Computed values

compound, system, method, remark, result
(101) surface of α-cristobalite SiO₂ with a single-silanol density of 4.9 nm⁻², "etch step (*NH)SiF(CH3)2 + HF(g) → *NH2 + SiF2(CH3)2(g) (HF breaking the last Si-N back bond), simulation cell of 1.63 nm²", HSE06-D3(BJ)//r2SCAN+rVV10 with a CCSD(T) cluster correction, r2SCAN+rVV10 missed its lab check on barriers, ΔE‡ relative to the adsorbed reactants 0.73 eV; TS energy relative to isolated reactants 0.44 eV; E(TS) − E(adsorbed products) 1.40 eV
amorphous HfO2 with 6.7 F per nm², "ligand transfer F* + CCl4 → Cl* + CFCl3, which hands Cl to a top Hf atom (originally bonded to 5 F and 1 O), 1.19 nm² cell", r2SCAN+rVV10, "this method missed its lab check on barriers; its electronic state is in doubt; one patch of a glass that a learned potential made; the barrier may be largely the molecule's release from another site; the saddle may be that of another motion; the surface is metastable, as it has a lower form", "intrinsic barrier from the adsorbed state 1.38 eV; transition state energy with respect to the separated reactants 0.59 eV; reverse reaction barrier with the products still adsorbed 1.37 eV; overall barrier height with desorption, max(E_j − E_i) for state j after state i 1.38 eV"
"Ge(100)-(2×1):H, one H per surface dimer atom", "reaction Ge-H* + MgCp2 → Ge-C5H5* + MgH(C5H5) (ligand's swap with surface hydrogen), A = 1.28 nm² per surface cell", HSE06-D3(BJ)//r2SCAN+rVV10, not checked against measurements; no saddle was found, forward reaction barrier from the adsorbed state 1.82 eV; overall kinetic barrier for reaction and desorption (largest cumulative climb between any state and a later one) 1.82 eV
β-Si3N4(0001) with 6.0 NH2 and 6.0 NH per nm², "reaction N-H* + [Cu(iPr-amd)]2 → N-Cu2(iPr-amd)* + HiPr-amd (first ligand exchange; iPr-amd = N,N'-diisopropylacetamidinato), 1.50 nm² cell", RPBE//r2SCAN+rVV10, r2SCAN+rVV10 missed its lab check on barriers; crowded by its periodic images, barrier height ΔE‡ referenced to the adsorbed reactant state 1.49 eV; TS energy relative to isolated reactants 2.28 eV; E(TS) − E(adsorbed products) 0.57 eV
"Si0.5Ge0.5(100)-(2×1), with one Cl on each dimer atom", "etch step H(g) → H (on the site's neighbour Si), with none of the surface's bonds parted (the first reaction of H• near the Si-Si back bond of (*Si)2SiCl2; once the site has reacted with 1 Cl2), near the site: one Si that starts bonded to Si at 2.33, Si at 2.35, Si at 2.35 and Ge at 2.41 Å, 1.22 nm² cell", HSE06-D3(BJ)//r2SCAN+rVV10, this method missed its lab check on barriers; another bond may react more easily; includes the strain of a crowded layer; one random arrangement of the alloy; semilocal DFT tends to lower or remove radicals' barriers; the saddle may be that of another motion, "ΔE‡ relative to the adsorbed reactants 0.14 eV; TS energy relative to isolated reactants 0.11 eV; activation energy of the reverse reaction 0.78 eV; overall reaction barrier, taken as the greatest climb from any state to one after it 0.14 eV"
bare GaAs(110), "etch step *GaCl + Cl2(g) → *GaCl-Cl + Cl (on 1 As), where Cl is shared with Ga (Cl2 splitting its Cl-Cl bond; once the site has reacted with 1 Cl2), 1.35 nm² cell", HSE06-D3(BJ)//r2SCAN+rVV10, not checked against measurements; a barrierless path may exist; a higher saddle may lie on the way; a lower path may exist; the molecule first splits at other atoms; the saddle covers only a later part of the step, activation energy barrier with the start of the path taken as zero 0.89 eV; TS energy relative to isolated reactants -1.94 eV
(2×1) oxygen-covered W(110) surface at half-monolayer coverage in threefold sites, "reaction N2H4 → NHNH2* + H* (dissociative adsorption), A = 1.13 nm² per surface cell", rev-vdW-DF2//r2SCAN+rVV10, r2SCAN+rVV10 missed its lab check on barriers, forward reaction barrier from the adsorbed state 0.58 eV; E_TS relative to separated reactants -0.95 eV; reverse reaction barrier 0.35 eV
hydroxylated bixbyite In₂O₃(111) (3.4 bridging OH nm⁻²), "reaction O-In(acac)2* + H2O → O-In(OH)(acac)* + Hacac (co-reactant's ligand exchange; following O-H* + In(acac)3 → O-In(acac)2* + Hacac; the grafted In is bonded to one O and one OH of the surface), A = 1.78 nm² per surface cell", HSE06-D3(BJ)//r2SCAN+rVV10, r2SCAN+rVV10 missed its lab check on barriers; a higher saddle may lie on the way; a lower path may exist; the barrier may be largely the molecule's release from another site, forward reaction barrier from the adsorbed state 1.38 eV; E_TS relative to separated reactants 0.18 eV; reverse activation barrier measured from the adsorbed final state 0.35 eV; overall kinetic barrier for reaction and desorption (largest cumulative climb between any state and a later one) 2.48 eV
hydroxylated α-Al₂O₃(0001) surface with 15.3 nm⁻² of bridging OH, "reaction O-H* + O-Al(OiPr)2* → (O)2Al(OiPr)* + iPrOH (later ligand exchange; following O-H* + Al(OiPr)3 → O-Al(OiPr)2* + iPrOH; the grafted Al is bonded to one O and two OH of the surface), in-plane supercell area of 1.37 nm²", RPBE//r2SCAN+rVV10, r2SCAN+rVV10 missed its lab check on barriers, "E_a 0.32 eV; E(TS) − E(adsorbed products) 0.71 eV; overall kinetic barrier (largest E_later − E_earlier over all pairs of states, counting desorption) 0.32 eV"
bare NiO(100), "etch step SOCl2(g) → Cl (on 1 Ni) + SOCl (on 2 Ni and 1 O), with the surface's Ni-O parted (SOCl2 breaking its S-Cl bond), 1.38 nm² cell", HSE06-D3(BJ)//r2SCAN+rVV10, not checked against measurements; no Hubbard U; the path starts from an adduct; the saddle covers only a later part of the step; the saddle may be that of another motion, transition-state energy relative to the initial state of the path 0.76 eV; transition state energy with respect to the separated reactants -1.26 eV
H-terminated Si(111) (one H per surface Si atom), "etch step (*Si)SiBr3 + HBr(g) → *SiH + SiBr4(g) (HBr breaking the last Si-Si back bond; once the site has reacted with 2 HBr), simulation cell of 1.15 nm²", HSE06-D3(BJ)//r2SCAN+rVV10, r2SCAN+rVV10 missed its lab check on barriers, "ΔE‡ relative to the adsorbed reactants 1.52 eV; TS energy relative to isolated reactants 1.25 eV; overall barrier height (greatest energy of any state above any preceding one, desorption steps included) 1.52 eV"
"bare tetragonal W2N(001), of the β-Mo2N type", "etch step *NH + HCl(g) → Cl (on 2 W) + *NH-H (HCl splitting its H-Cl bond; once the site has reacted with 1 HCl), surface area of 1.46 nm² per cell", rev-vdW-DF2//r2SCAN+rVV10, "not checked against measurements; a barrierless path may exist; a higher saddle may lie on the way; a lower path may exist; its electronic state is in doubt; the reference surface relaxed to a lower form; the saddle covers only a later part of the step; the surface is metastable, as it has a lower form", transition-state energy relative to the initial state of the path 1.55 eV; transition state energy with respect to the separated reactants -0.93 eV
Ni(111) + 1.2 Cl nm⁻² (terrace), "etch step *Ni + *Cl → NiCl(g) (the Ni is an adatom, and takes Cl from the terrace), surface area of 0.83 nm² per cell", rev-vdW-DF2//r2SCAN+rVV10, not checked against measurements; a higher saddle may lie on the way, E_a 0.20 eV; reverse reaction barrier with the products still adsorbed 0.13 eV
HfF4(100), "ligand transfer F* + HBr → Br* + HF, which hands Br to a top Hf atom (originally bonded to 6 F), 1.52 nm² cell", rev-vdW-DF2//r2SCAN+rVV10, r2SCAN+rVV10 missed its lab check on barriers; a lower path may exist, intrinsic barrier from the adsorbed state 0.54 eV; transition state energy with respect to the separated reactants 0.03 eV; reverse reaction barrier with the products still adsorbed 0.13 eV
"fluorinated β-Ga2O3(010), with 11.6 F per nm²", "ligand transfer F* + TiBr4 → Br* + TiFBr3, which hands Br to a top Ga atom (originally bonded to 3 F and 2 O), 1.37 nm² cell", rev-vdW-DF2//r2SCAN+rVV10, "r2SCAN+rVV10 missed its lab check on barriers; a higher saddle may lie on the way; the surface is metastable, as it has a lower form", intrinsic barrier from the adsorbed state 0.51 eV; transition state energy with respect to the separated reactants -0.71 eV; reverse reaction barrier with the products still adsorbed 0.35 eV
(001) surface of SnF₄, "ligand transfer F* + AlCl(CH3)2 → Cl* + AlF(CH3)2, which hands Cl to a top Sn atom (originally bonded to 6 F), surface area of 1.65 nm² per cell", HSE06-D3(BJ)//r2SCAN+rVV10, r2SCAN+rVV10 missed its lab check on barriers; a higher saddle may lie on the way, "intrinsic barrier from the adsorbed state 0.32 eV; transition state energy with respect to the separated reactants -1.00 eV; reverse reaction barrier with the products still adsorbed 0.64 eV; overall barrier height with desorption, max(E_j − E_i) for state j after state i 1.06 eV"
"AlN(101̄0) terminated by Al–NH₂ and N–H groups (one per surface Al and N, respectively)", "reaction N-AlMeCl* + NH2 → N-AlMe(NH2)* + Cl (ligand's substitution by a radical; following N-H* + AlMe2Cl → N-AlMeCl* + CH4; the grafted Al is bonded to one N and one NH2 of the surface), in-plane supercell area of 0.93 nm²", RPBE//r2SCAN+rVV10, not checked against measurements, "barrier height ΔE‡ referenced to the adsorbed reactant state 0.74 eV; TS energy relative to isolated reactants 0.73 eV; E(TS) − E(adsorbed products) 0.92 eV; overall kinetic barrier (largest E_later − E_earlier over all pairs of states, counting desorption) 0.97 eV"
bare InAs(110), "reaction SiH3(NiPr2) → SiH3* + NiPr2* (dissociative adsorption), 1.57 nm² cell", HSE06-D3(BJ)//r2SCAN+rVV10, r2SCAN+rVV10 missed its lab check on barriers; a lower path may exist, forward reaction barrier from the adsorbed state 1.40 eV; E_TS relative to separated reactants 0.41 eV; reverse reaction barrier 0.73 eV; effective energy barrier (largest climb from any state to any later state on the path) 1.40 eV
adsorbate-free AlAs(001)-c(4×4)β, "reaction HCl(g) → Cl* + H* (dissociative adsorption) at the two atoms of one dimer (bare As and bare As), site on the central dimer of its block, 1.28 nm² cell", RPBE//r2SCAN+rVV10, r2SCAN+rVV10 missed its lab check on barriers, barrier height ΔE‡ referenced to the adsorbed reactant state 1.01 eV; TS energy relative to isolated reactants 1.08 eV; reverse barrier height 0.17 eV; overall E_a (max. rise from any state to a later state) 1.08 eV
a-SnO₂, "reaction Sn-O + NH3 → Sn-NH2 + H-O of one molecule with one Sn-O bond, scission of a representative 2.07 Å bond, with 5 O around the attacked tin and 3 Sn around the leaving oxygen, whose other bonds lie 113° and 128° from it", rev-vdW-DF2 on r2SCAN+rVV10 geometries, "barely checked against measurements; a learned potential made the glass; other bonds change too; probably about 0.2 eV too low, to judge by coupled cluster on molecules; the search is unsure in glasses with a metal; includes the molecule's move from another atom, where it may react more easily; the attacked bond doesn't fully break", E_act with respect to the molecule's most favorable state next to the bond 1.50 eV
otherwise H-covered Ge(001)-2×1, "reaction I* + H* → HI(g) (recombinative desorption) at the two atoms of one dimer (Ge-I and Sn-H), 2.56 nm² cell", r2SCAN+rVV10, this method missed its lab check on barriers, E_a 1.60 eV; reverse activation barrier measured from the adsorbed final state 0.01 eV; overall kinetic barrier for reaction and desorption (largest cumulative climb between any state and a later one) 2.06 eV
a-MgAl₂O₄, "reaction Mg-O + HF → Mg-F + H-O of one molecule with one Mg-O bond, at one 2.01 Å bond chosen for a low-lying TS, where the attacked Mg has 5 O neighbors and the leaving O has 2 Al and 1 Mg, at 98° and 151° to the bond", rev-vdW-DF2 on r2SCAN+rVV10 geometries, "barely checked against measurements; a learned potential made the glass; other bonds change too; probably about 0.2 eV too low, to judge by coupled cluster on molecules; the search is unsure in glasses with a metal; includes the molecule's move from another atom, where it may react more easily; the attacked bond doesn't fully break", E_act with respect to the molecule's most favorable state next to the bond 0.12 eV